Simulation summary

ordered Zn$_{0.5}$Hg$_{0.5}$S in P$\bar{4}$m2 by PBE+D3 => formation energy referenced to the F$\bar{4}$3m phases of HgS and ZnS 17.53 meV atom⁻¹